{"formula": "CrFeCoSi", "sg": "F-43m", "xc": "WC", "remark": "doubtful", "calculated bandgap energy [eV]": 0.00}
{"formula": "SrO3", "sg": "Aea2", "case": "+4.5% [100]/[010] shear strain", "xc": "r2SCAN meta-GGA", "average nearest-neighbor distance ⟨d_NN⟩ [Å]": 1.714, "min. O–1NN distance [Å]": 1.449, "longest O–X distance (X = first-shell neighbor) [Å]": 1.451}